At the DFT-r2SCAN level, Ti8Fe3Ni (P422) (on the lattice of Zr8Fe3Ni) shows an electronic DOS in a window of about ±0.4 eV centered on the Fermi energy of 1.298 states/eV per atom. At the DFT-r2SCAN level, Rb2NaAgTiS4 (C222) shows a density of 3.086 g/cm³, a ⟨dNN⟩ of 2.632 angstrom, a unit cell dimension a of 6.593 angstrom, a unit-cell edge length b of 13.24 angstrom, a lattice constant c of 5.890 angstrom and an average S-site bond length (3 nearest neighbors) of 2.519 angstrom.